{"formula": "polar orthorhombic HfO2", "sg": "Pca2_1, orthorhombic", "case": "Sr–F defect pair (Sr_Hf–F_O), charge 0, spin 1/2, on the O site with 3 Hf at a mean 2.10 Å, about C1 symmetry, nucleus: O with 3 Hf at 2.03 to 2.14 Å, 4.54 Å from the atom with the most spin", "xc": "hybrid DFT (HSE06)", "remark": "this charge is never the stable one; the electron may be partly the host's own", "a_iso(¹⁷O) [MHz]": -2.38, "anisotropic ¹⁷O hyperfine coupling constant b (A∥ = a + 2b) [MHz]": -2.58, "quadrupolar coupling constant χ of oxygen-17 [MHz]": 1.58, "asymmetry parameter η": 0.64, "site spin magnetisation (Voronoi-cell integration) [electrons]": 0.014, "N_p↑ − N_p↓ in the atom's PAW sphere [electrons]": 0.012}
{"formula": "corundum (Al2O3)", "case": "Pt incorporated on the Al sublattice (Pt_Al), charge 0, spin 1/2, about C1 symmetry, nucleus: O with 3 Al at 1.87 to 2.04 Å and 1 Pt at 2.03 Å, 2.03 Å from the atom with the most spin", "xc": "DD-PBE0 on HSE06 geometries", "a_iso(¹⁷O) [MHz]": -13.7, "anisotropic ¹⁷O hyperfine coupling constant b (A∥ = a + 2b) [MHz]": -3.64, "quadrupolar coupling constant χ of oxygen-17 [MHz]": -4.31, "site spin magnetisation (Voronoi-cell integration) [electrons]": 0.016}